Within PBEsol against the same mixture relaxed again, Pd7Se2 [P21/c] (compare: mixture) is found to have a PBEsol decomposition energy ΔE_decomp (compound minus competing-phase mixture) of 10 meV per atom.